With SCAN, we obtain for SbVO<sub>4</sub> [No. 88] a heat of formation of -2.04 eV/atom.
With r2SCAN, we obtain for ZnCu<sub>2</sub>GeS<sub>2</sub>Te<sub>2</sub> [No. 5] (+2.4% biaxial strain in (001), no Poisson relaxation) an E<sub>strain</sub> of 11.74 meV/atom and an average in-plane stress (tensile positive) of 3.280 GPa.
Calculations on ScAg2O4 [I41/a] (-1% biaxial strain in the (001) plane) with r2SCAN yield an E<sub>strain</sub> of 2.242 meV/atom and an average in-plane stress (tensile positive) of -2.842 GPa.
With MACE-MPA-0 (machine-learned potential), we obtain for TaIr2 [Fd-3m] an arithmetic mean of the Voigt and Reuss shear moduli of 104.3 GPa, a Hill-averaged Young's modulus of 283.3 GPa, a single-crystal elastic constant C11 of 445.8 GPa, a single-crystal elastic constant C12 of 276.3 GPa, a single-crystal elastic constant C44 of 119.8 GPa and a Poisson's ratio (Voigt–Reuss–Hill average) of 0.358.
Calculations on Ga<sub>2</sub>CoHf<sub>6</sub> [No. 189] (external pressure of 8 GPa) with PET-OMat-S (machine-learned potential) yield a volume of 18.1 Å³ per atom.
Calculations on Al<sub>2</sub>Cu<sub>4</sub>NiTi [No. 47] with SevenNet-0 (machine-learned potential) (remark: doubtful: it relaxed to a cell whose proportions differ from the given one's by over 8%) yield an arithmetic mean of the Voigt and Reuss shear moduli of 35.26 GPa, a Hill-averaged Young's modulus of 97.34 GPa, a Poisson's ratio (Voigt–Reuss–Hill average) of 0.380, a longitudinal wave speed c<sub>L</sub> in a polycrystal of 5.215 km/s, a polycrystalline transverse sound velocity of 2.293 km/s and an elastic-constant Debye temperature T<sub>D</sub> of 329.2 K.
With DSH, we obtain for TiYNO<sub>2</sub> [No. 24] a theoretical VBM–CBM gap of 2.88 eV.
Calculations on NaScSe2 [P3m1] with TASK (remark: doubtful) yield a hole effective mass (harmonic mean over directions) of 0.507 m_0.
Calculations on SnRuMn<sub>2</sub> [No. 216] (up-up-down-down spin configuration) with OFR2 yield a theoretical VBM–CBM gap of 0.00 eV.
With PET-OMat-S (machine-learned potential), we obtain for Cd<sub>5</sub>CaSe<sub>6</sub> [No. 12] a volume of 24.3 Å³ per atom.
With SevenNet-l3i5 (machine-learned potential), we obtain for In<sub>2</sub>Ag<sub>4</sub>Ca<sub>3</sub> [No. 12] a volume of 24.9 Å³ per atom.
With LDA, we obtain for PuCl<sub>3</sub> [No. 194] a magnetization M of 1.25 Bohr magnetons per atom.
Calculations on Sr2PtAuGa12 [I4/mmm] with HSE03 yield a theoretical VBM–CBM gap of 0.00 eV.
With r2SCAN, we obtain for InPt<sub>4</sub>Fe<sub>3</sub> [No. 47] (keeping the Fe<sub>3</sub>Pt<sub>4</sub>Al lattice) a magnetization M of 1.32 Bohr magnetons per atom.
Calculations on CTe<sub>2</sub> [No. 60] with HSE06+D3(BJ) yield an electron effective mass of 0.49 m_0.
With SG4, we obtain for ZrLiCsF<sub>6</sub> [No. 149] an average electronic part of the relative permittivity of 2.024, an isotropically averaged refractive index n(λ → ∞) of 1.423 and an extraordinary minus ordinary refractive index of -0.004.
Calculations on NaAc2RuSe6 [Fm-3m] with PBEsol (remark: not the ground state; doubtful) yield a density of electronic states g(E) within roughly 0.2 eV on either side of the Fermi level of 1.034 states/eV per atom and a DOS spin polarization near E<sub>F</sub> of 13.11 %.
Calculations on K<sub>3</sub>SeF [No. 221] with PBEsol yield a single-crystal elastic constant C44 of 12.09 GPa, a Poisson's ratio (Voigt–Reuss–Hill average) of 0.241, a longitudinal wave speed c<sub>L</sub> in a polycrystal of 4.108 km/s, a polycrystalline transverse sound velocity of 2.401 km/s and an elastic-constant Debye temperature T<sub>D</sub> of 267.2 K.
With PBEsol+DMFT, we obtain for PtSnNbS<sub>6</sub> [No. 156] a long-time d-shell moment in the paramagnet (maximum over sites) of 0.247 μ_B, a maximum instantaneous local moment of a d shell of 1.675 μ_B and a quasiparticle mass renormalization of 1.175.
Calculations on Ga2Al4N3P3 [Cm] with HSEsol yield a theoretical direct band gap of 1.174 eV.
With MS2, we obtain for AuAgTa<sub>6</sub> [No. 200] a density of electronic states g(E) within roughly 0.2 eV on either side of the Fermi level of 1.493 states/eV per atom.
With SCAN+rVV10, we obtain for Al<sub>3</sub>Ru<sub>4</sub>Mo [No. 47] (remark: doubtful: it includes the strain energy of another functional's geometry) a relative energy E<sub>rel</sub> (reference: I4/mmm ordering) of 7.893 meV/atom.
With ωB97X, we obtain for Sn<sub>3</sub>Br<sub>4</sub>I<sub>2</sub> [No. 164] a theoretical VBM–CBM gap of 6.49 eV.
Calculations on PbTl<sub>2</sub>Br<sub>4</sub> [No. 12] (-2.4% [100] uniaxial strain) with PBEsol yield a volume of 34.4 Å³ per atom.